Calculated properties

Formula; Space group; Method; Result
CuAuGa2Te4; I-4; r2SCAN+rVV10 and r2SCAN; "maximum thickness-shear-mode (TSM) coupling coefficient k² 0.2 %; largest thin-film piezoelectric coefficient e31,f 0.11 C/m2; maximum energy harvesting figure of merit 0.09 GPa"
ZrVP; Pnma; DFT (r2SCAN); "average vibrational frequency of the zirconium atoms 191 cm-1; average vibrational frequency of the vanadium atoms 253 cm-1; average vibrational frequency of the phosphorus atoms 330 cm-1"